Calculations on a freestanding (001)-oriented HfO2 thin film 4 cation layers thick, cut from the ferroelectric orthorhombic Pca2_1 phase ([001] polar axis, 1×2 in-plane supercell, 1 extra O²⁻ on the positive surface and 1 missing from the negative surface per 52 Å²) with r2SCAN on r2SCAN+rVV10 geometries (remark: not checked against measurements; it may have no barrier to the lower form; only metastable) yield a specific surface energy (mean of both faces) of 2.09 J m⁻², an energy with respect to the bulk monoclinic (P21/c) phase of 917.2 meV per cation and a vacuum-level shift on going from the negatively to the positively polarised face of -0.89 eV.
With DFT (PBEsol), we obtain for the band of the antisymmetric C-H stretch of CH2 bonded to two C (one mode per cell) at the reacting site after the step Ru(chd)(CO)3 → Ru(chd)(CO)2* + CO (chd = 1,3-cyclohexadiene) on α-cristobalite SiO2(101) with 4.9 single silanols per nm² (1.6 nm² cell) (remark: the product may have lower forms) an average length of the stretching bonds of 1.104 angstrom.